{"formula": "InGaZnO4 in the amorphous state", "case": "O atom (of a hydroxyl; neighbours Ga at 1.87 Å (which has 4 O), In at 2.27 Å (5 O); H at 0.993 Å; 0.99 Å from the defect) at an O vacancy holding two H (charge +2; as one H on metal and a hydroxyl; the missing O was bonded to 3 In and 1 Ga; nearest metals In at 2.1 Å, In at 2.2 Å, Ga at 2.3 Å, In at 2.4 Å and Ga at 3.4 Å)", "xc": "HSE06 ΔSCF on r²SCAN geometries", "remark": "a learned potential made the glass; without the cell's charged background, about 0.2 eV higher per unit of positive charge", "core-level O 1s binding-energy shift (relative to its element's mean in the defect-free film) [eV]": 1.32}